Task: estimate the PET-OMat-S (machine-learned potential) result for CrMo3N4(11-20) [P-6m2] (t_film = 5.6 Å).
Answer: γ_surf 1.9 J/m2

Task: estimate the DFT (PBEsol) result for the point defect Cd_{In} in a sheet of GaInSe2 (with 25% cadmium) (remark: doubtful).
Answer: E_vac − E_F 5.9 eV

Task: estimate the DFT (PBEsol) result for the (110) surface of MnCoPtNi [Pmm2] (8.5 Å film).
Answer: E_vac − E_F 5.0 eV

Task: estimate the DFT (PBE) result for face-centered cubic Ru(311) (t_film = 11.5 Å).
Answer: E_vac − E_F 4.4 eV
In experiments on Ru (hexagonal close packed, P63/mmc), the work function is 4.71 eV.

Q: What does DFT-LDA give for the point defect Bi_{Se} (site 1 of 3) in ZrHfSSe3 [P3m1] (1 out of 12) (remark: doubtful)?
A: The total magnetic moment per cell is 0.001 μ_B and the highest spin moment of any atom is 0.001 μ_B.

Q: What does DFT (PBEsol) give for the (110) surface of AlScGaN3 [I4mm] (8.6 Å film)?
A: The calculated VBM–CBM gap is 1.6 eV.

Task: estimate the PW91 result for Hf2CN [Pmmn].
Answer: electronic DOS in a window of about ±0.2 eV centered on the Fermi energy 0.193 states/eV per atom

Q: What does DFT (PBEsol) give for L10 InMg(110) (t_film = 18.3 Å)?
A: The γ_surf is 0.7 J/m2.